Computed values

| Crystal | Symmetry | Case | Method | Remark | Net moment [μB per atom] |
|---|---|---|---|---|---|
| Cs2AgFeCl6 | Fm-3m | - | r²SCAN+rVV10 | not the ground state | 0.50 |
| tetragonal MoIr2Co | I4/mmm | - | r²SCAN+rVV10 | - | 0.46 |
| tetragonal SnMoO4 | I41md | - | N12 | not the ground state | 0.31 |
| RhPdNiAl | F-43m | (110) surface, 6.3 Å film | DFT-r2SCAN | - | 0.31 |
| Pu2ZnGa3 | R-3m | - | DFT-HSE06 | - | 1.78 |
| Sc5MnCu4 | P4/mmm | - | DFT-r2SCAN | - | 0.30 |
| Fe4CoSi | - | film with its surfaces parallel to the (101) planes, ca. 11 Å thick, in the ordered crystal's own setting, outermost Fe sites occupied by Mn | AM05 | - | 1.81 |
| NbMnCoGa | F-43m | (110) surface, 6.2 Å film | HISS | - | 1.16 |